r2SCAN+rVV10 gives the coincidence interface of Rh(111) with two sheets of graphene (lattice-matched at 13:16 surface cells with a 13.9° twist, mismatch strain of -1.6% and -1.6% taken up by graphene) (remark: an idealized interface) a closest approach of Rh and C atoms across the interface of 2.91 angstrom.